{"formula": "Mg₃RuZn₈", "sg": "#156", "xc": "r2SCAN", "average net Bader charge per Mg atom [e]": 1.58, "average net Bader charge per Ru atom [e]": -0.87, "average net Bader charge per Zn atom [e]": -0.48}
{"formula": "KIn₃Cl₄", "sg": "#13", "xc": "r2SCAN+rVV10", "average net Bader charge per K atom [e]": 0.85, "average net Bader charge per In atom [e]": 0.74, "average net Bader charge per Cl atom [e]": -0.77}
{"formula": "Na₃BaSr₂Bi₃", "sg": "#38", "xc": "r2SCAN+rVV10", "average net Bader charge per Na atom [e]": 0.77, "average net Bader charge per Ba atom [e]": 1.22, "average net Bader charge per Sr atom [e]": 1.37, "average net Bader charge per Bi atom [e]": -2.09}
{"formula": "C₂₄H₃₀F₈N₂O₆", "sg": "#2", "xc": "r2SCAN+rVV10", "average net Bader charge per C atom [e]": 0.49, "average net Bader charge per H atom [e]": 0.10, "average net Bader charge per O atom [e]": -1.13, "average net Bader charge per N atom [e]": -1.26, "average net Bader charge per F atom [e]": -0.69}
{"formula": "Zr₆VGa₂", "sg": "#189", "xc": "r2SCAN", "average net Bader charge per Zr atom [e]": 0.92, "average net Bader charge per V atom [e]": -1.80, "average net Bader charge per Ga atom [e]": -1.86}
{"formula": "LiAgHg₂Br₆", "sg": "#148", "xc": "r2SCAN+rVV10", "average net Bader charge per Li atom [e]": 0.91, "average net Bader charge per Ag atom [e]": 0.54, "average net Bader charge per Hg atom [e]": 0.72, "average net Bader charge per Br atom [e]": -0.48}
{"formula": "SiO2", "sg": "I4/mcm", "xc": "r2SCAN", "average net Bader charge per Si atom [e]": 3.38, "average net Bader charge per O atom [e]": -1.69}
{"formula": "CaTiIr₂Ge", "sg": "#119", "xc": "r2SCAN", "average net Bader charge per Ca atom [e]": 1.42, "average net Bader charge per Ti atom [e]": 1.46, "average net Bader charge per Ir atom [e]": -1.51, "average net Bader charge per Ge atom [e]": 0.15}
{"formula": "CsCeSe2", "sg": "P63/mmc", "xc": "r2SCAN+rVV10", "average net Bader charge per Cs atom [e]": 0.77, "average net Bader charge per Ce atom [e]": 1.82, "average net Bader charge per Se atom [e]": -1.30}
{"formula": "Ti₂FeNi₉", "sg": "#123", "xc": "r2SCAN", "average net Bader charge per Ti atom [e]": 1.45, "average net Bader charge per Fe atom [e]": 0.55, "average net Bader charge per Ni atom [e]": -0.38}
{"formula": "RbSr(BH₄)₃", "sg": "#33", "xc": "r2SCAN", "average net Bader charge per Rb atom [e]": 0.89, "average net Bader charge per Sr atom [e]": 1.63, "average net Bader charge per B atom [e]": 1.78, "average net Bader charge per H atom [e]": -0.66}
{"formula": "Sc₄SbAsTe₂", "sg": "#10", "xc": "r2SCAN", "average net Bader charge per Sc atom [e]": 1.59, "average net Bader charge per Sb atom [e]": -1.71, "average net Bader charge per As atom [e]": -1.92, "average net Bader charge per Te atom [e]": -1.36}
{"formula": "Li₆H₅F", "sg": "#12", "xc": "r2SCAN", "average net Bader charge per Li atom [e]": 0.88, "average net Bader charge per H atom [e]": -0.86, "average net Bader charge per F atom [e]": -0.96}
{"formula": "Sr₅RhAg₂", "sg": "#15", "xc": "r2SCAN", "average net Bader charge per Sr atom [e]": 1.16, "average net Bader charge per Rh atom [e]": -2.19, "average net Bader charge per Ag atom [e]": -1.80}
{"formula": "Ba2ZnRhO6", "sg": "Fm-3m", "xc": "r2SCAN", "average net Bader charge per Ba atom [e]": 1.61, "average net Bader charge per Zn atom [e]": 1.43, "average net Bader charge per Rh atom [e]": 1.94, "average net Bader charge per O atom [e]": -1.10}
{"formula": "RbTbS₂", "sg": "#166", "xc": "r2SCAN+rVV10", "average net Bader charge per Rb atom [e]": 0.80, "average net Bader charge per Tb atom [e]": 1.96, "average net Bader charge per S atom [e]": -1.38}
{"formula": "Y₃RuO₇", "sg": "#38", "xc": "r2SCAN", "average net Bader charge per Y atom [e]": 2.25, "average net Bader charge per Ru atom [e]": 2.16, "average net Bader charge per O atom [e]": -1.27}
{"formula": "Ac₃NCl₆", "sg": "#2", "xc": "r2SCAN+rVV10", "average net Bader charge per Ac atom [e]": 2.19, "average net Bader charge per N atom [e]": -1.86, "average net Bader charge per Cl atom [e]": -0.78}
{"formula": "CePd₂Sn₄", "sg": "#63", "xc": "r2SCAN", "average net Bader charge per Ce atom [e]": 1.41, "average net Bader charge per Pd atom [e]": -0.75, "average net Bader charge per Sn atom [e]": 0.02}
{"formula": "Sr₂Zn₂Bi₃", "sg": "#12", "xc": "r2SCAN+rVV10", "average net Bader charge per Sr atom [e]": 1.38, "average net Bader charge per Zn atom [e]": 0.20, "average net Bader charge per Bi atom [e]": -1.05}
{"formula": "CaPdAl₃", "sg": "#62", "xc": "r2SCAN", "average net Bader charge per Ca atom [e]": 1.32, "average net Bader charge per Pd atom [e]": -3.57, "average net Bader charge per Al atom [e]": 0.75}
{"formula": "C₁₄H₁₈N₃OP", "sg": "#36", "xc": "r2SCAN+rVV10", "average net Bader charge per C atom [e]": 0.07, "average net Bader charge per H atom [e]": 0.10, "average net Bader charge per P atom [e]": 3.71, "average net Bader charge per O atom [e]": -1.54, "average net Bader charge per N atom [e]": -1.64}
{"formula": "C₂₇H₃₃N₃O₅", "sg": "#1", "xc": "r2SCAN+rVV10", "average net Bader charge per C atom [e]": 0.27, "average net Bader charge per H atom [e]": 0.08, "average net Bader charge per O atom [e]": -1.22, "average net Bader charge per N atom [e]": -1.31}
{"formula": "ErNi₅Si₃", "sg": "#62", "xc": "r2SCAN", "average net Bader charge per Er atom [e]": 1.65, "average net Bader charge per Ni atom [e]": -0.42, "average net Bader charge per Si atom [e]": 0.16}
{"formula": "K2FeF5·H2O", "sg": "C2/c", "xc": "r2SCAN+U", "average net Bader charge per K atom [e]": 0.90, "average net Bader charge per Fe atom [e]": 2.12, "average net Bader charge per O atom [e]": -1.31, "average net Bader charge per H atom [e]": 0.67, "average net Bader charge per F atom [e]": -0.79}
{"formula": "n = 3 Ruddlesden-Popper Ca₄Ti₃O₁₀", "xc": "r2SCAN", "average net Bader charge per Ca atom [e]": 1.59, "average net Bader charge per Ti atom [e]": 2.33, "average net Bader charge per O atom [e]": -1.34}
{"formula": "Mo2O2(PO4)(P2O7)", "sg": "P21/c", "xc": "r2SCAN+U", "average net Bader charge per Mo atom [e]": 2.84, "average net Bader charge per P atom [e]": 3.91, "average net Bader charge per O atom [e]": -1.34}
{"formula": "Sr2Pt3InSi4", "sg": "P-4m2", "xc": "r2SCAN", "average net Bader charge per Sr atom [e]": 1.38, "average net Bader charge per Pt atom [e]": -1.63, "average net Bader charge per In atom [e]": 0.37, "average net Bader charge per Si atom [e]": 0.44}
{"formula": "Y₄Ga₃Al", "sg": "#25", "xc": "r2SCAN", "average net Bader charge per Y atom [e]": 1.55, "average net Bader charge per Ga atom [e]": -1.78, "average net Bader charge per Al atom [e]": -0.87}
{"formula": "NaTl₃Pa₂S₆", "sg": "#12", "xc": "r2SCAN+rVV10", "average net Bader charge per Na atom [e]": 0.86, "average net Bader charge per Tl atom [e]": 0.60, "average net Bader charge per Pa atom [e]": 2.19, "average net Bader charge per S atom [e]": -1.17}
{"formula": "K₅As₃O₁₀", "sg": "#19", "xc": "r2SCAN", "average net Bader charge per K atom [e]": 0.87, "average net Bader charge per As atom [e]": 2.75, "average net Bader charge per O atom [e]": -1.26}
{"formula": "magnesium indium telluride (MgIn₂Te₄)", "sg": "#121", "xc": "r2SCAN+rVV10", "average net Bader charge per Mg atom [e]": 1.59, "average net Bader charge per In atom [e]": 0.82, "average net Bader charge per Te atom [e]": -0.81}